Simulation summary

1. (001)-oriented MnSe surface (Fm3̄m), 5.1 Å film: DFT (PBE) theoretical E_gap 0.0 eV; vs experiment: bulk MnSe (NaCl type, Fm-3m): band gap 2.5 eV
2. zinc-blende GaP (F-43m): DFT (PBEsol) bulk elastic modulus 85 GPa; vs experiment: bulk modulus 87.4 GPa (zincblende, EXAFS)
3. Au₂S₄W (P4̄2m): HSE06@PBE theoretical E_gap 1.3 eV
4. β-N₄Si₃ (P6₃/m), carbon dopant on a nitrogen site (site 1 of 2), 1 in 16: r2SCAN meta-GGA (remark: doubtful: it includes the strain energy of another functional's geometry) substitution energy 3.6 eV
5. In₂SeTe (P6₃mc), isolated sheet, 2 layers: LDA+SOC electron effective mass m* 0.13 m_e
6. MoTe₄W (Pm), isolated sheet, 1 layer: DFT-LDA (remark: doubtful: it includes the strain energy of another functional's geometry) ΔH_f -0.1 eV/atom
7. B11 ZrAg (P4/nmm): DFT (PBEsol) lattice parameter a 3.445 Å, length of lattice vector c 6.530 Å, ρ_calc 8.531 g/cm3, average nearest-neighbour interatomic distance 2.877 Å, minimum interatomic distance 2.850 Å; vs experiment: a = 3.471, c = 6.603 Å (B11)
8. GaInSe₂ (R3m), isolated sheet, 2 layers: HSE06@PBE (remark: doubtful) ionization potential (IP) 6.1 eV
9. (112̄0)-oriented CuPt-ordered AlAs₂Ga surface (R3m), 10.1 Å film: HSE06 hybrid DFT theoretical min. direct gap 1.860 eV
10. Cl₈HfZr (P2): HSE06 hybrid DFT (remark: doubtful: it includes the strain energy of another functional's geometry) ΔH_mix relative to HfCl₄ (P2/c) and ZrCl₄ (P2/c) -0.183 meV per atom
11. K5RbS6 (Amm2), neutral S vacancy (site 1 of 2), 36-atom cell, from the pure elements: r2SCAN meta-GGA (remark: doubtful: it includes the strain energy of another functional's geometry) formation energy 1.2 eV
12. MoSeTe (Pnma), sheet, 3 layers: r²SCAN+D3(BJ) cleavage energy E_cl 0.4 J m⁻²
13. NSc, thin film exposing the (110) face, about 10 Å thick, with Ti for the outermost Sc: DFT (PBEsol) theoretical E_gap 0.0 eV
14. tetragonal C₂Sr (I4/mmm), neutral carbon vacancy, 48-atom cell: HSEsol theoretical energy of the lowest unoccupied state relative to the highest occupied state 0.390 eV, net spin magnetization integrated over the cell 2 Bohr magnetons, largest on-site spin moment 0.907 Bohr magnetons
15. Y3TiO6 (P-62m), P substituting for O (next to 2 Ti), 5.56% P: DFT (PBEsol) density of electronic states g(E) within roughly 0.4 eV on either side of the Fermi level 0.394 states/eV per atom, degree of spin polarisation around E_F 35.95 %, net spin magnetization integrated over the cell 1.626 Bohr magnetons, largest on-site spin moment 0.357 Bohr magnetons
16. GeIn₂Te₄ (R3̄m), isolated sheet, 1 layer: rev-vdW-DF2 WF 5.4 eV